First-principles data

At the r2SCAN ΔSCF level, a nearest-neighbor H$_{i}$–Se$_{S}$ pair in 2H-MoS$_2$ (#194) (2H polytype, at the measured lattice, charge -1, atom: Mo with 5 S at 2.40 Å and 1 Se at 2.53 Å, 2.5 Å from the defect) (remark: such values missed their lab check, which had only other elements) shows a Mo 3d core-level binding energy shift from the defect-free crystal of -0.27 eV, an initial-state term of ΔE$_B$(Mo 3d) (defective minus perfect crystal) of -0.20 eV and a final-state term of the Mo 3d CLS (referenced to the defect-free bulk) of -0.07 eV.